DFT results

| Compound | Space group | System | Theory | Remark | Result |
|---|---|---|---|---|---|
| BaRu$_{2}$SbP | I4mm, tetragonal | - | BLYP | - | electronic density of states near the Fermi level (within about 0.2 eV) 0.420 states/eV per atom |
| WNb2Ge2Si4 | C2/m | +2% uniaxial strain along [001] | DFT (PBEsol) | - | electronic density of states near the Fermi level (within about 0.2 eV) 0.276 states/eV per atom; E$_{strained}$ − E$_{unstrained}$ 6.374 meV atom⁻¹; axial stress under uniaxial loading (tensile positive) 6.878 GPa |
| Cu$_{7}$Si$_{2}$ | P$\bar{3}$m1, trigonal | - | WC | - | electronic density of states near the Fermi level (within about 0.2 eV) 0.238 states/eV per atom |
| BaCrS2 | P4/nmm | - | r²SCAN+SOC | - | electronic density of states near the Fermi level (within about 0.2 eV) 0.125 states/eV per atom; highest spin magnetic moment among all atomic sites 3.628 μ_B; largest orbital moment magnitude on any atom 0.019 μ_B |
| V$_{5}$Mn$_{4}$Cu | P4/mmm, tetragonal | under 3 GPa | optB86b-vdW | - | electronic density of states near the Fermi level (within about 0.2 eV) 0.577 states/eV per atom |
| MoV$_{2}$C | Cmcm, orthorhombic | - | DFT (r2SCAN) | - | electronic density of states near the Fermi level (within about 0.2 eV) 0.458 states/eV per atom |
| Sr$_{2}$ZrRuO$_{6}$ | I4/m, tetragonal | - | TM | - | electronic density of states near the Fermi level (within about 0.2 eV) 0.276 states/eV per atom; spin polarisation near the Fermi level -99.96 %; highest spin magnetic moment among all atomic sites 1.406 μ_B |
| V$_{4}$ZnAlC$_{2}$ | P$\bar{6}$m2, hexagonal | uniaxial [1$\bar{1}$00] strain of +3% | hybrid DFT (HSE06) | - | electronic density of states near the Fermi level (within about 0.2 eV) 0.387 states/eV per atom; E$_{strained}$ − E$_{unstrained}$ 9.330 meV atom⁻¹; axial stress under uniaxial loading (tensile positive) 9.017 GPa |
| Zn$_{7}$Cu | Fmmm, orthorhombic | -4.5% isotropic strain within the (010) plane | optB88-vdW | doubtful: the k-mesh, or the interpolation on it, may be too coarse | electronic density of states near the Fermi level (within about 0.2 eV) 0.264 states/eV per atom |
| Ru$_{2}$CuAl | P4/mmm, tetragonal | - | DFT (r2SCAN) | - | electronic density of states near the Fermi level (within about 0.2 eV) 0.773 states/eV per atom; mean Fermi speed 3.983 10⁵ m/s; Hill shear modulus 112.2 GPa; E$_{Hill}$ 290.0 GPa; single-crystal elastic constant C11 431.6 GPa; single-crystal elastic constant C12 74.96 GPa |
| Ba2GaO4 | I4/mmm | - | r²SCAN+D4 | - | electronic density of states near the Fermi level (within about 0.2 eV) 1.251 states/eV per atom |
| RuPtNiAl | F$\bar{4}$3m, cubic | - | rVV10 | doubtful: the average over energy may be far from the value at the Fermi level itself, and can even change the other way | electronic density of states near the Fermi level (within about 0.2 eV) 1.581 states/eV per atom |
| Fe$_{5}$Zn | Cmmm, orthorhombic | - | DFT (PBEsol) | - | electronic density of states near the Fermi level (within about 0.2 eV) 0.809 states/eV per atom; spin polarisation near the Fermi level -5.25 %; highest spin magnetic moment among all atomic sites 2.280 μ_B |
| PdGa$_{6}$ | P4/mmm, tetragonal | - | DFT (LDA) | - | electronic density of states near the Fermi level (within about 0.2 eV) 0.330 states/eV per atom |
| Sc2C | P-3m1 | -2.25% biaxial strain in the (0001) plane | WC | - | electronic density of states near the Fermi level (within about 0.2 eV) 0.843 states/eV per atom; mean Fermi speed 2.164 10⁵ m/s |
| Ir$_{3}$Si$_{2}$ | P$\bar{3}$m1, trigonal | +1% isotropic strain within the (0001) plane | DFT (PBEsol) | - | electronic density of states near the Fermi level (within about 0.2 eV) 0.203 states/eV per atom; E$_{strained}$ − E$_{unstrained}$ 3.084 meV atom⁻¹; average of the two in-plane principal stresses (tension taken as positive) 3.626 GPa |
| Y$_{2}$Mn$_{3}$OsSi$_{4}$ | P$\bar{4}$m2, tetragonal | - | DFT (r2SCAN) | - | electronic density of states near the Fermi level (within about 0.2 eV) 0.472 states/eV per atom; spin polarisation near the Fermi level -16.85 %; Hill shear modulus 89.10 GPa; E$_{Hill}$ 219.7 GPa; single-crystal elastic constant C11 228.9 GPa; single-crystal elastic constant C12 107.9 GPa |
| ZnMnSi | P4/nmm, tetragonal | - | OFR2 | not the ground state | electronic density of states near the Fermi level (within about 0.2 eV) 0.509 states/eV per atom; spin polarisation near the Fermi level -15.86 %; highest spin magnetic moment among all atomic sites 2.074 μ_B |
| Ca2Pt | Fm-3m | - | DFT (PBEsol) | - | electronic density of states near the Fermi level (within about 0.2 eV) 0.253 states/eV per atom; mean Fermi speed 4.417 10⁵ m/s |
| AuAg | R$\bar{3}$m, rhombohedral | - | HSEsol | - | electronic density of states near the Fermi level (within about 0.2 eV) 0.228 states/eV per atom; mean Fermi speed 15.90 10⁵ m/s |
| CrV$_{2}$MoO$_{6}$ | R3, rhombohedral | - | DFT (PBEsol) | - | electronic density of states near the Fermi level (within about 0.2 eV) 0.595 states/eV per atom; spin polarisation near the Fermi level -13.37 %; highest spin magnetic moment among all atomic sites 2.077 μ_B |
| Ca$_{3}$Zn | Cmcm, orthorhombic | - | DFT (PBEsol) | - | electronic density of states near the Fermi level (within about 0.2 eV) 1.100 states/eV per atom |
| Mo$_{2}$IrAg$_{2}$Pt$_{3}$ | Pmm2, orthorhombic | -3% strain along [001], no Poisson relaxation | hybrid DFT (HSE06) | - | electronic density of states near the Fermi level (within about 0.2 eV) 0.653 states/eV per atom; E$_{strained}$ − E$_{unstrained}$ 16.96 meV atom⁻¹; axial stress under uniaxial loading (tensile positive) -12.34 GPa |
| TaVSi$_{3}$C$_{5}$ | Cm, monoclinic | - | DFT (PBEsol) | - | electronic density of states near the Fermi level (within about 0.2 eV) 0.395 states/eV per atom; spin polarisation near the Fermi level 9.15 %; highest spin magnetic moment among all atomic sites 0.216 μ_B |